Calculated properties

At the HSE06+D3 level, a sheet of CdAt2 [R-3m] (2 layers) shows an electron affinity χ of 3.81 eV.

According to DFT (r2SCAN), a (10-10)-oriented NaLiNb2Se4 surface [P-3m1, trigonal] (6.1 Å thick film) has an electron affinity χ of 4.29 eV.

According to DFT (LDA), a sheet of ZrS3 [P21/m] (2 layers) has an electron affinity χ of 5.16 eV.

At the hybrid DFT (HSE06) level, a (010)-oriented Cs2Cd2SPo2 surface [C2/m, monoclinic] (4.7 Å thick film) shows an electron affinity χ of 2.48 eV.

According to HSE12s+SOC, a sheet of TaMoSe4 [Cm, monoclinic] (layer count 2) (remark: doubtful: this k-mesh is coarse for a metal) has an electron affinity χ of 5.40 eV.

According to HSE12s, a (100)-oriented dirubidium chromium tetrachloride surface [I4/mmm, tetragonal] (7.4 Å thick film) has an electron affinity χ of 2.22 eV.

According to r2SCAN+D3(BJ)-ATM, a (100)-oriented Ga5As4Sb surface [I-4, tetragonal] (9.1 Å thick film) has an electron affinity χ of 3.68 eV.

In the lab, LiI (Fm-3m) shows an electron affinity of 1.4 eV. At the DFT (LDA) level, a (110)-oriented rock salt lithium iodide surface (6.3 Å thick film) shows an electron affinity χ of 2.64 eV.

According to vdW-DF3-opt1, a sheet of Mg2SeI2 has an electron affinity χ of 3.74 eV.

According to DFT-PBEsol, a (110)-oriented CsAuSe3 surface [C2/c, monoclinic] (11.0 Å thick film) has an electron affinity χ of 3.92 eV.

At the DFT-PBEsol level, a (100)-oriented SrNbNO2 surface [I4cm, tetragonal] (11.1 Å thick film) shows an electron affinity χ of 3.20 eV.

According to HLE17, a (110)-oriented Sr2AuSb surface [Fm-3m, cubic] (13.7 Å thick film) has an electron affinity χ of 3.09 eV.